Calculated properties

Within r2SCAN, ScOsGe2 [Pbam, orthorhombic] is found to have an electrons per atom (filled shells, Sc 3d) of 1.9, a band centre from the Fermi level (filled shells, Sc 3d) of -2.47 eV, an electrons per atom (filled shells, Os 5d) of 7.2, a band centre from the Fermi level (filled shells, Os 5d) of -3.00 eV, an electrons per atom (filled shells, Ge 4s) of 1.4 and a band centre from the Fermi level (filled shells, Ge 4s) of -9.30 eV.

Within HSE06, Ta2PtS7 [C2/m, monoclinic] is found to have a computed band gap of 0.17 eV.

Within r2SCAN, YSc3Zn2 [Pmc2_1, orthorhombic] is found to have a bulk modulus of 65 GPa.

Ni2Mn3V(PO4)6 [P1] was studied in r2SCAN+U, where its magnetisation equals 0.055 T.

C9H13N3O3 [P-1] was studied in r2SCAN+rVV10, where its formation energy equals -0.23 eV/atom.

Sr2NiRhO6 [I4/m, tetragonal] was studied in r2SCAN+U, where its largest spin moment within a sphere equals 1.66 μB.

NiGe [P4/nmm, tetragonal] was studied in r2SCAN, where its mean Bader charge (Ni) equals -0.12 e and its mean Bader charge (Ge) equals 0.12 e.

Within HSE06, Tl3Y3HfS8 [R-3m] is found to have a computed band gap of 1.80 eV.

Mo3Mn8Ir [P3m1, trigonal] was studied in r2SCAN, where its net magnetic moment equals 0.00 μB/atom.

Ba4Sr3 [P6/mmm, hexagonal] was studied in r2SCAN, where its electrons per atom (filled shells, Ba 5p) equals 6.0 and its band centre from the Fermi level (filled shells, Ba 5p) equals -14.94 eV.

Rb2SiS3 [C2/m, monoclinic] was studied in r2SCAN+rVV10, where its electron density of states mass equals 1.2 m_e, its effective density of conduction states at 300 K equals 3.1e+19 per cm³, its distance to the next conduction band equals 0.75 eV, its hole mass equals 4.5 m_e, its hole density of states mass equals 4.0 m_e and its effective density of valence states at 300 K equals 2e+20 per cm³.

Y2(CN2)3 [R-3c, rhombohedral] was studied in r2SCAN, where its bulk modulus equals 80 GPa.